Calculated properties

Formula; Symmetry; Functional; Remark; Result
La₂AgAuIn₂Ga₄; C2; r2SCAN meta-GGA; -; "average distance from Au to its 5 nearest neighbors 2.647 angstrom; average distance from Ag to its 5 nearest neighbors 2.646 angstrom"
Rb2AuCuTe2; P-6m2; DFT (PBEsol); without LO-TO splitting; maximum zone-center phonon frequency (no LO-TO splitting) 143 cm-1